Computed values

rhombohedral K₄PbF₆ in R-3c, no. 167 was studied in DFT-r2SCAN, where its ε_∞ (r2SCAN) equals 2.23.
Within DFT-r2SCAN, orthorhombic Cs₃SbSe₄ in Pnma, no. 62 is found to have an ε_∞ (r2SCAN) of 4.24.
triclinic Ta₃AsO₁₀ in P1, no. 1 was studied in DFT-r2SCAN, where its ε_∞ (r2SCAN) equals 5.02.
Within DFT-r2SCAN, triclinic Li₄SrCa₃Al₄N₈ in P1, no. 1 is found to have an ε_∞ (r2SCAN) of 4.86.